Simulation summary

- Y$_3$Au$_2$Al in P4/mmm: DFT-PBEsol volume per atom 22.6 Å³ per atom
- CsMgBi in P4/nmm: DFT-PBEsol volume per atom 37.4 Å³ per atom
- LaYIrGa, (010) surface slab, slab thickness of about 10 Å, indexed in the ordered cell, Ga atoms nearest the surface replaced with Sn: HISS+SOC average DOS within approximately ±0.2 eV of the Fermi level 0.498 states/eV per atom
- Mg6GaSn in P4/mmm: DFT (r2SCAN) average DOS within approximately ±0.4 eV of the Fermi level 0.345 states/eV per atom
- Li2MgCdAs2 in P-4m2: DFT-PBEsol computed electronic band gap 0.77 eV
- Ti$_6$CuAl$_5$ in Cmmm, Mo on the Ti site (Mo$_\text{Ti}$) (next to 6 Al, 2 Cu and 4 Ti), sublattice concentration 1/18: DFT-PBEsol average DOS within approximately ±0.4 eV of the Fermi level 0.864 states/eV per atom
- W$_3$SnS$_4$Se$_4$ in Pm, P on the S site (P$_\text{S}$) (site 1 of 4), sublattice concentration 1/8: HSE06+D3(BJ) substitutional energy 1.91 eV
- (110) PuRu surface in Pm$\bar{3}$m, 7.0-Å-thick slab: PBEsol+SOC (remark: doubtful) γ$_{surf}$ 1.39 J m-2
- gamma′-GaSe: rVV10 (remark: doubtful: it relaxed to a cell whose proportions differ from the given one's by over 8%) computed electronic band gap 0.20 eV [experimental value: GaSe (phase not stated): band gap = 2.05 eV (298 K)]
- (0001) Au$_2$Sb surface in P6$_3$/mmc, 17.1-Å-thick slab: hybrid DFT (HSE06) (remark: doubtful: it includes the strain energy of another functional's geometry) γ$_{surf}$ 1.05 J m-2
- Zr$_3$N$_2$S in P6$_3$/mmc: DFT (r2SCAN) average DOS within approximately ±0.4 eV of the Fermi level 0.282 states/eV per atom
- ordered GaAs$_{0.8}$Sb$_{0.2}$ in I$\bar{4}$, Cd on the Ga site (Cd$_\text{Ga}$) (next to 4 As), sublattice concentration 1/20: DFT-PBEsol (remark: doubtful) substitutional energy 0.82 eV
- Pt$_4$NiCu$_4$, (001) surface slab, slab thickness of about 7 Å, indexed in the ordered cell, Cu atoms nearest the surface replaced with Ag: DFT-PBEsol average DOS within approximately ±0.2 eV of the Fermi level 1.001 states/eV per atom
- TaNb3Fe8 in R3m: DFT-PBEsol average DOS within approximately ±0.4 eV of the Fermi level 1.327 states/eV per atom, DOS spin polarization near E$_F$ -5.06 %, largest on-site spin moment 1.049 μB
- Na$_6$OTe$_2$ in P$\bar{3}$m1, neutral Na monovacancy (V$_\text{Na}$), supercell of 27 atoms: hybrid DFT (HSE06) computed widest band gap in the vicinity of the Fermi level 2.159 eV, computed ε(lowest unoccupied) − ε(highest occupied) 0.079 eV, total magnetic moment per cell 1 μB, largest on-site spin moment 0.387 μB
- Ti2Ta5 in I4/mmm: DFT (r2SCAN) cell length a 3.310 angstrom, unit-cell edge length c 22.75 angstrom
- YbBi$_2$O$_4$Cl in P4/mmm, neutral O monovacancy (V$_\text{O}$), 32-atom host supercell, chemical potentials taken from the elemental phases: TPSS (remark: doubtful: it includes the strain energy of another functional's geometry) formation enthalpy -0.38 eV
- Au8Cu4Bi in C2/m: hybrid DFT (HSE06) average DOS within approximately ±0.4 eV of the Fermi level 0.290 states/eV per atom
- BaV2F12 in P1, sheet, 2 layers: rVV10 ionisation energy 10.01 eV
- CaTaN$_2$ in R$\bar{3}$m: DFT (r2SCAN) volume per atom 12.0 Å³ per atom
- (110) Cs$_2$SeCl$_6$ surface in Fm$\bar{3}$m, 10.9-Å-thick slab: DFT (r2SCAN) EA 4.10 eV
- Y4ScSe4 in I4/m, (110) surface, 12.3 Å film: DFT-PBEsol average DOS within approximately ±0.2 eV of the Fermi level 0.810 states/eV per atom
- FeCoRh2As4 in Cc: DFT (r2SCAN) density 8.925 g/cm³, average nearest-neighbor distance 2.378 angstrom, cell length a 7.134 angstrom, unit cell dimension b 10.80 angstrom, unit-cell edge length c 6.973 angstrom, β angle of the conventional unit cell 120.7 °
- Co$_3$CuAl$_4$ in P4/mmm: AM05 average DOS within approximately ±0.4 eV of the Fermi level 0.420 states/eV per atom
- Sn$_2$InSbTe$_5$ in Cmc2$_1$: HSE12s computed E$_g$ (direct) 1.286 eV
- AgMnTiS$_4$ in Imma, Pb on the Ag site (Pb$_\text{Ag}$), sublattice concentration 1/4: DFT (LDA) average DOS within approximately ±0.4 eV of the Fermi level 0.534 states/eV per atom, total magnetic moment per cell 0.021 μB, largest on-site spin moment 3.266 μB
- Ag3Cu2 in I4/mmm, Ni substituting for Cu, 1 in 10: DFT-PBEsol substitutional energy 0.23 eV
- Cu$_4$Cd$_2$TiSnSe$_4$Te$_4$ in Amm2: DFT (r2SCAN) mean bond length at the Ti site for 4-fold coordination 2.536 angstrom
- LiNbO3-type ZnTiO$_3$ in R3c, W on the Zn site (W$_\text{Zn}$), sublattice concentration 1/8: DFT-PBEsol computed widest band gap in the vicinity of the Fermi level 2.035 eV, computed ε(lowest unoccupied) − ε(highest occupied) 0.260 eV [experimental value: undoped ZnTiO3 (R-3): band gap = 3.1 eV]
- TaMo3Ge4Si4 in Pm, neutral C interstitial, 24-atom cell, from the pure elements: LAK (remark: doubtful: it includes the strain energy of another functional's geometry) formation enthalpy 2.94 eV
- Ca2TaPt3Ge4 in P-4m2, neutral Pt vacancy (8-fold site), 30-atom cell: HSEsol average DOS within approximately ±0.4 eV of the Fermi level 0.339 states/eV per atom
- Mg$_6$MnFeO$_8$ in P4/mmm: DFT (r2SCAN) (remark: doubtful: the run may have ended in a false, metastable or unconverged electronic or spin state) cell length a 4.235 angstrom, unit-cell edge length c 8.578 angstrom